DFT results

model native oxide of Mo: a-MoO3, 4.1 OH nm⁻², HfCl4 adsorbed on a full inhibitor layer of (dimethylamino)trimethylsilane (bound by SiMe3(NMe2) + H* → SiC3H9* + C2H7N; 2.7 per nm²), in-plane cell area 1.46 nm² by transition-state theory on ωB97M-V//r²SCAN+rVV10 (remark: not checked against measurements; one patch of a glass that a learned potential made; with estimated vibrations) → molecular desorption activation energy from the local Arrhenius slope at 250 °C 1.09 eV, common logarithm of k_des in s⁻¹ for the molecularly adsorbed species leaving intact at 150 °C 4.8, common logarithm of k_des in s⁻¹ for the molecularly adsorbed species leaving intact at 250 °C 7.3, common logarithm of k_des in s⁻¹ for the molecularly adsorbed species leaving intact at 350 °C 9.0
methylated amorphous SiO2 (a model of SiOCH), with 2.8 Si-CH3 and 1.4 OH per nm², carrying the product of O-H* + Ru(EtCp)(dmpd) → O-Ru(EtCp)* + Hdmpd, H2 adsorbed, in-plane cell area 1.45 nm² by transition-state theory on rev-vdW-DF2//r²SCAN+rVV10 (remark: not checked against measurements; one patch of a glass that a learned potential made; the precursor's own reaction is doubtful; the slab may have a lower form) → molecular desorption activation energy from the local Arrhenius slope at 250 °C 0.32 eV, common logarithm of k_des in s⁻¹ for the molecularly adsorbed species leaving intact at 150 °C 11.5, common logarithm of k_des in s⁻¹ for the molecularly adsorbed species leaving intact at 250 °C 12.2, common logarithm of k_des in s⁻¹ for the molecularly adsorbed species leaving intact at 350 °C 12.7, common logarithm of k_des in s⁻¹ for the molecularly adsorbed species leaving intact at 450 °C 13.1
amorphous Si3N4 with surface densities of 4.3 NH2 and 4.3 NH per nm², Mo(CO)6 adsorbed on a full inhibitor layer of benzotriazole (bound by benzotriazole + NH2* → C6H4N3* + NH3; 3.4 per nm²), less one molecule per cell,, in-plane cell area 1.16 nm² by transition-state theory on ωB97M-V//r²SCAN+rVV10 (remark: not checked against measurements; one patch of a glass that a learned potential made; the slab has a lower form; with estimated vibrations) → molecular desorption activation energy from the local Arrhenius slope at 250 °C 0.67 eV, common logarithm of k_des in s⁻¹ for the molecularly adsorbed species leaving intact at 150 °C 8.5, common logarithm of k_des in s⁻¹ for the molecularly adsorbed species leaving intact at 250 °C 10.0, common logarithm of k_des in s⁻¹ for the molecularly adsorbed species leaving intact at 350 °C 11.0
bare (110) face of tungsten, Mo(CO)6 adsorbed on a full inhibitor layer of thiophene (bound by thiophene → C4H4S*; 2.7 per nm²), less one molecule per cell,, in-plane cell area 1.48 nm² by transition-state theory on optB88-vdW//r²SCAN+rVV10 (remark: not checked against measurements; with estimated vibrations) → molecular desorption activation energy from the local Arrhenius slope at 250 °C 0.56 eV, common logarithm of k_des in s⁻¹ for the molecularly adsorbed species leaving intact at 150 °C 9.7, common logarithm of k_des in s⁻¹ for the molecularly adsorbed species leaving intact at 250 °C 11.0, common logarithm of k_des in s⁻¹ for the molecularly adsorbed species leaving intact at 350 °C 11.9
bare Mo(110), MoOF4 adsorbed on a full inhibitor layer of (dimethylamino)trimethylsilane (bound by SiMe3(NMe2) → SiC5H14N* + ½ H2; 2.0 per nm²), less one molecule per cell,, 1.54 nm² cell by transition-state theory on r²SCAN+rVV10 (remark: not checked against measurements; with estimated vibrations) → molecular desorption activation energy from the local Arrhenius slope at 400 °C 4.35 eV, log10(A_des / s⁻¹) for molecular desorption at 400 °C 17.2, common logarithm of k_des in s⁻¹ for the molecularly adsorbed species leaving intact at 250 °C -24.7, common logarithm of k_des in s⁻¹ for the molecularly adsorbed species leaving intact at 400 °C -15.4, common logarithm of k_des in s⁻¹ for the molecularly adsorbed species leaving intact at 550 °C -9.5
amorphous Al2O3 surface bearing 7.2 OH groups per nm², MoF6 adsorbed on a full inhibitor layer of (dimethylamino)trimethylsilane (bound by SiMe3(NMe2) + H* → SiC3H9* + C2H7N; 2.7 per nm²), less one molecule per cell,, in-plane cell area 1.11 nm² by transition-state theory on optB88-vdW//r²SCAN+rVV10 (remark: not checked against measurements; one patch of a glass that a learned potential made; the slab has a lower form; with estimated vibrations) → molecular desorption activation energy from the local Arrhenius slope at 400 °C 0.92 eV, common logarithm of k_des in s⁻¹ for the molecularly adsorbed species leaving intact at 250 °C 8.9, common logarithm of k_des in s⁻¹ for the molecularly adsorbed species leaving intact at 400 °C 10.9, common logarithm of k_des in s⁻¹ for the molecularly adsorbed species leaving intact at 550 °C 12.2
amorphous HfO2 surface bearing 6.7 OH groups per nm², butanal adsorbed, in-plane cell area 1.19 nm² by transition-state theory on rev-vdW-DF2//r²SCAN+rVV10 (remark: not checked against measurements; one patch of a glass that a learned potential made) → molecular desorption activation energy from the local Arrhenius slope at 250 °C 0.90 eV, common logarithm of k_des in s⁻¹ for the molecularly adsorbed species leaving intact at 150 °C 7.0, common logarithm of k_des in s⁻¹ for the molecularly adsorbed species leaving intact at 250 °C 9.1, common logarithm of k_des in s⁻¹ for the molecularly adsorbed species leaving intact at 350 °C 10.5, common logarithm of k_des in s⁻¹ for the molecularly adsorbed species leaving intact at 450 °C 11.5
pristine TiN(100), hydridodimethylaluminium adsorbed, in-plane cell area 1.16 nm² by transition-state theory on optB88-vdW//r²SCAN+rVV10 (remark: not checked against measurements) → molecular desorption activation energy from the local Arrhenius slope at 250 °C 2.19 eV, common logarithm of k_des in s⁻¹ for the molecularly adsorbed species leaving intact at 150 °C -7.0, common logarithm of k_des in s⁻¹ for the molecularly adsorbed species leaving intact at 250 °C -2.0, common logarithm of k_des in s⁻¹ for the molecularly adsorbed species leaving intact at 350 °C 1.3, common logarithm of k_des in s⁻¹ for the molecularly adsorbed species leaving intact at 450 °C 3.8
amorphous TiO2 with 4.1 OH per nm², TiCl4 adsorbed on a full inhibitor layer of aniline (bound by aniline + OH* → C6H6N* + H2O; 2.7 per nm²), less one molecule per cell,, 1.46 nm² cell by transition-state theory on HSE06-D3(BJ)//r²SCAN+rVV10 (remark: not checked against measurements; one patch of a glass that a learned potential made; with estimated vibrations) → molecular desorption activation energy from the local Arrhenius slope at 250 °C 2.33 eV, common logarithm of k_des in s⁻¹ for the molecularly adsorbed species leaving intact at 150 °C -11.0, common logarithm of k_des in s⁻¹ for the molecularly adsorbed species leaving intact at 250 °C -5.6, common logarithm of k_des in s⁻¹ for the molecularly adsorbed species leaving intact at 350 °C -2.0
bare (0001) face of ruthenium, iodoethane adsorbed, in-plane cell area 1.01 nm² by transition-state theory on rev-vdW-DF2//r²SCAN+rVV10 (remark: this method missed its lab check on desorption) → molecular desorption activation energy from the local Arrhenius slope at 250 °C 1.33 eV, common logarithm of k_des in s⁻¹ for the molecularly adsorbed species leaving intact at 150 °C 0.5, common logarithm of k_des in s⁻¹ for the molecularly adsorbed species leaving intact at 250 °C 3.5, common logarithm of k_des in s⁻¹ for the molecularly adsorbed species leaving intact at 350 °C 5.5, common logarithm of k_des in s⁻¹ for the molecularly adsorbed species leaving intact at 450 °C 7.0
bare (111) face of copper, MoOCl4 adsorbed, in-plane cell area 0.88 nm² by transition-state theory on r²SCAN+rVV10 → molecular desorption activation energy from the local Arrhenius slope at 250 °C 2.91 eV, log10(A_des / s⁻¹) for molecular desorption at 250 °C 17.0, common logarithm of k_des in s⁻¹ for the molecularly adsorbed species leaving intact at 150 °C -17.7, common logarithm of k_des in s⁻¹ for the molecularly adsorbed species leaving intact at 250 °C -11.0, common logarithm of k_des in s⁻¹ for the molecularly adsorbed species leaving intact at 350 °C -6.6, common logarithm of k_des in s⁻¹ for the molecularly adsorbed species leaving intact at 450 °C -3.3
clean C54-TiSi2(001), MoO2Cl2 adsorbed on a full inhibitor layer of acetic acid (bound by AcOH → C2H3O2* + H*; 3.2 per nm²), less one molecule per cell,, in-plane cell area 1.57 nm² by transition-state theory on optB88-vdW//r²SCAN+rVV10 (remark: not checked against measurements; its electronic state is in doubt; the slab has a lower form; with estimated vibrations) → molecular desorption activation energy from the local Arrhenius slope at 400 °C 2.74 eV, common logarithm of k_des in s⁻¹ for the molecularly adsorbed species leaving intact at 250 °C -8.6, common logarithm of k_des in s⁻¹ for the molecularly adsorbed species leaving intact at 400 °C -2.6, common logarithm of k_des in s⁻¹ for the molecularly adsorbed species leaving intact at 550 °C 1.1